Simulation summary

At the HSE06 on r2SCAN geometries level, an O atom (bonded to 1 In, 1 Ga and 1 Zn; to 1 In, 2 Ga and 1 Zn without the defect; 2.70 Å from the defect) at interstitial H (charge -1; as H on metal; nearest metals Ga at 1.6 Å, Zn at 1.7 Å, In at 2.9 Å, Zn at 3.0 Å and Zn at 3.5 Å) in amorphous InGaZnO4 (remark: such values missed their lab check; a learned potential made the glass; usually not the lowest form at this charge; includes a lasting rearrangement of the glass) shows a quadrupole coupling C_Q of ¹⁷O of 4.18 MHz. According to LAK on r2SCAN geometries, an O atom (bonded to 4 In; 3.18 Å from the defect) at an O vacancy (charge +2; the missing O was bonded to 4 In; nearest metals In at 2.1 Å, In at 2.2 Å, In at 2.9 Å, In at 3.0 Å and In at 3.9 Å) in In2O3 in the amorphous phase (remark: such values missed their lab check; a learned potential made the glass) has a quadrupole coupling C_Q of ¹⁷O of -3.10 MHz.